Compound, Space group, Theory, Result
In9Ni4Y11, "Cmmm, orthorhombic", DFT (r2SCAN), average QTAIM charge of Y 1.48 e; average QTAIM charge of Ni -1.43 e; average QTAIM charge of In -1.18 e
Pt2Rh6W, "C2/m, monoclinic", DFT (r2SCAN), "bare Drude plasma energy 4.45 eV; minimum principal-axis bare plasma energy ħω_p,min 4.33 eV; Q_LSP (−ε′/ε″) at 633 nm 0.58; solar absorptivity of the opaque material 24 %; visible light transmission (VLT) through a 10 nm film 10 %; width of the hyperbolic region 0.00 eV"
SnInF3, "Cmc2_1, orthorhombic", r2SCAN+rVV10, electric field gradient (EFG) Vzz at indium nuclei -9.17 ×10²¹ V/m²; ηQ(In) 0.20; abs(CQ) for In 171 MHz; max. NQR freq. (In) 28.5 MHz; electric field gradient (EFG) Vzz at tin nuclei -18.7 ×10²¹ V/m²; ηQ(Sn) 0.53
BiLa3Te3, "R-3, rhombohedral", r2SCAN+rVV10 shifted to the HSE06 gap, ordinary refractive index at 589 nm 3.28; RI at 589 nm (along c) 3.27
Zr2SnP, R3m, DFT (r2SCAN), ρ × λ (worst axis) 26.3 ×10⁻¹⁶ Ω m²
V10Ge6C, "P-31m, trigonal", DFT (r2SCAN), stiffness coefficient c11 341 GPa; stiffness coefficient c12 104 GPa; stiffness coefficient c13 80.5 GPa; stiffness coefficient c33 328 GPa; stiffness coefficient c44 118 GPa; stiffness coefficient c15 12.1 GPa
Sc4Mg, I4/m, DFT (r2SCAN), ħω_p 2.59 eV; square root of the mean-square Fermi velocity 2.73 ×10⁵ m/s; ρλ 21.4 ×10⁻¹⁶ Ω m²; minimum plasma frequency 2.45 eV; largest principal plasma frequency 2.85 eV; product of bulk resistivity and mean free path (ρ0λ) along the optimal axis 18.3 ×10⁻¹⁶ Ω m²
WZr3Ca3N8, "R-3m, rhombohedral", DFT (r2SCAN), mean atomic volume 14 Å³ per atom
BiAg2Cl5, "C2/c, monoclinic", r2SCAN shifted to the HSE06 gap+SOC, theoretical absorption onset relative to the band gap 0.12 eV; direct absorption edge (α = 10 μm⁻¹) 2.93 eV; 589 nm absorption coefficient due to k-conserving transitions 0.00 per μm; η_max of an ideal 0.5 μm thick solar cell (direct transitions only) 9.9 %
Cu2CaGeSi, "I4mm, tetragonal", DFT (r2SCAN), ΔHf -0.4 eV atom⁻¹
TlGaF4, C2/c, DFT (r2SCAN), splitting of the top two valence bands 0.05 eV
Cu6LaSr2, "P6/mmm, hexagonal", DFT (r2SCAN), theoretical energy band gap 0.0 eV